crystal  case  functional  remark  ε∞ (E ⊥ c)  out-of-plane optical dielectric constant (parallel to c)
wurtzite Al$_{0.75}$Sc$_{0.25}$N with substitutional Be on 6.25% of cations, charge-compensated by N vacancies on 2.08% of the N sublattice  stress-free, Al$_{33}$Sc$_{12}$Be$_{3}$N$_{47}$ SQS supercell, one configuration  r2SCAN+rVV10  this method missed its lab check  4.80  5.05
wurtzite-structure ZnO with 8.33% of its cation sites occupied by Ca  (0001) film, in-plane biaxial strain -2%, a single quasi-random Zn$_{44}$Ca$_{4}$O$_{48}$ configuration  r2SCAN  the same calculation in r2SCAN+rVV10 missed its lab check  4.13  4.28
(Li, Ta)-codoped w-GaN with Li on 12.5% and Ta on 12.5% of cation sites  stress-free, Ga$_{36}$Li$_{6}$Ta$_{6}$N$_{48}$ SQS supercell, one configuration  r2SCAN  the same calculation in r2SCAN+rVV10 missed its lab check  5.93  6.31
(B, Gd)-codoped w-AlN with B on 8.33% and Gd on 8.33% of cation sites  stress-free, Al$_{40}$B$_{4}$Gd$_{4}$N$_{48}$ SQS supercell, one configuration  r2SCAN+rVV10  this method missed its lab check  4.66  4.75
(Mg, Zr)-codoped w-AlN with Mg on 16.7% and Zr on 16.7% of cation sites  (0001) film, in-plane biaxial strain +2%, a single quasi-random Al$_{32}$Mg$_{8}$Zr$_{8}$N$_{48}$ configuration  PBEsol  the same calculation in r2SCAN+rVV10 missed its lab check  5.43  5.75